Simulation summary

formula, symmetry, case, method, remark, result
Ba2S3, Cmc21, -, SevenNet-l3i5 (machine-learned potential), -, volume 31 Å³/atom
W2O2I7Br, P1, -, rVV10, -, shear modulus (Hill average) 16.24 GPa; Young's modulus (Hill average) 41.40 GPa; highest zone-centre vibration of the computed cell 776.9 cm⁻¹; energy of mixing from WOBr4 and WOI4 in the I4 structure 0.885 meV/atom; Poisson's ratio (Hill average) 0.275
Y2Sc, Cmcm, -, r²SCAN, -, electron-phonon coupling constant λ 0.720; electrons' mean free path at 300 K 1.518 nm
MoTaAs2, Imm2, -, SCAN+rVV10, -, volume 16 Å³/atom
InAlPAs, P3m1, -, r²SCAN, -, formation energy -0.5 eV/atom
In2Au2Sb, P-3m1, -, HSE06, -, formation energy -0.1 eV/atom
MgVO3, Cmcm, +0.8% biaxial strain in the (100) plane, HISS, -, theoretical band gap 5.4 eV
Al3Fe2Ca, P4/mmm, -, HSE06, -, density of states within about 0.2 eV of the Fermi level 0.243 states/eV per atom; spin polarisation near the Fermi level -0.51 %; shear modulus (Hill average) 46.92 GPa; Young's modulus (Hill average) 116.4 GPa; elastic constant C11 112.5 GPa; elastic constant C12 72.53 GPa
InSr2NaI4Br2, P1, -, r²SCAN+D3(BJ)-ATM, -, mean electron effective mass 0.97 m_e
Sc2MgCSb, P4/mmm, -, HSE06, without LO-TO splitting, highest zone-center phonon frequency 595 cm-1
GaAuSrBa, R3m, -, GGA-PBEsol, -, bulk modulus 18 GPa
PbBaS2, Pm, -, GGA-PBEsol, -, theoretical band gap 1.2 eV
CdGa2Se4 (cadmium gallium selenide), P-42m, -, HSE06, -, formation energy -0.7 eV/atom
CaZrPd2, P4/mmm, -, r²SCAN, -, volume 21 Å³/atom
TiCoAl, I4mm, -, HISS, -, bulk modulus 166 GPa
CoSn2, Fm-3m, -1% biaxial strain in the (001) plane, r²SCAN, -, density 8.607 g/cm³; mean distance to the nearest neighbour 2.648 Å; shortest distance from Sn to its first shell of neighbours 2.648 Å; longest distance from Sn to its first shell of neighbours 2.648 Å; strain normal to the (001) plane 0.777 %
Sn2Ca, Cmcm, -, HISS, -, theoretical band gap 0.0 eV
Sn7Se2Te5, C2/m, shear strain of +1.5% between the [100] and [010] directions, LDA, -, energy relative to the unstrained cell 1.194 meV/atom; shear stress 0.878 GPa
BaPt3B2, P6/mmm, -, GGA-PBEsol, without LO-TO splitting, highest zone-center phonon frequency 499 cm-1
Al6SbAs5, Cm, -, r²SCAN+SOC, doubtful: it includes the strain energy of another functional's geometry, formation energy -0.3 eV/atom
In2SbAs, P3m1, -, GGA-PBEsol, -, volume 31 Å³/atom
V3S2, I4/mmm, lattice parameters set to Ta3S2 values, r²SCAN+rVV10, -, theoretical band gap 0.0 eV
AlIn3AsSb3, Pm, -, r²SCAN, -, lowest optical phonon at the zone centre (negative if imaginary) 32.99 cm⁻¹
CdAlSbTe, R3m, -, HSE06, -, theoretical band gap 1.7 eV